{"compound": "tetragonal silver gallium disulfide", "system": "interstitial gallium, at the defect's most favorable μ limit", "method": "r2SCAN with HSE06 band edges", "remark": "further charges may be stable", "formation energy with Fermi level at valence band top (charge +3) [eV]": -0.47, "formation energy with Fermi level at valence band top (charge +2) [eV]": 0.63}